- SbSiTe3 in R-3, No. 148, calculated at 600 K: r²SCAN+rVV10 intragrain lattice thermal conductivity along a for a grain size of 100 nm 1.1 W/m-K, grain-interior phonon thermal conductivity parallel to b at 100 nm grain size 1.1 W/m-K, lattice thermal conductivity along the c axis within a single 100 nm grain 0.30 W/m-K
- EuCOB in Cm, No. 8: r²SCAN and HSE06 (remark: signs depend on the cell's orientation) piezoelectric constant d31 2.9 pC/N, piezoelectric constant d32 3.1 pC/N, piezoelectric constant d33 -3.0 pC/N, piezoelectric constant d35 2.3 pC/N
- BaN8SrV4 in P-31m, No. 162, calculated at 300 K: r2SCAN median mean free path of heat-carrying phonons 36 nm, median phonon group velocity (heat-carrying modes) 2.9 km s⁻¹, median τ_ph (heat carriers) 13 ps
- InLa3S6 in Cmc21, No. 36: r2SCAN (remark: signs depend on the cell's orientation) frequency-doubling coefficient d33 -8.41 pm/V, frequency-doubling coefficient d31 5.99 pm/V, frequency-doubling coefficient d32 5.31 pm/V